First-principles data

A vacancy on the oxygen sublattice complexed with oxygen-site carbon (V<sub>O</sub>–C<sub>O</sub>) in baddeleyite-type HfO<sub>2</sub> was studied in PBE0, where its binding energy E<sub>b</sub> (energy released on pairing) for (C<sub>O</sub>–V<sub>O</sub>)[4+] formed from C<sub>O</sub>[2+] + V<sub>O</sub>[2+] equals 0.23 eV, its binding energy E<sub>b</sub> (energy released on pairing) for (C<sub>O</sub>–V<sub>O</sub>)[0] formed from C<sub>O</sub>[2-] + V<sub>O</sub>[2+] equals 2.01 eV, its binding energy E<sub>b</sub> (energy released on pairing) for (C<sub>O</sub>–V<sub>O</sub>)[-] formed from C<sub>O</sub>[2-] + V<sub>O</sub>[+] equals 1.10 eV and its binding energy E<sub>b</sub> (energy released on pairing) for (C<sub>O</sub>–V<sub>O</sub>)[2-] formed from C<sub>O</sub>[2-] + V<sub>O</sub>[0] equals 0.28 eV.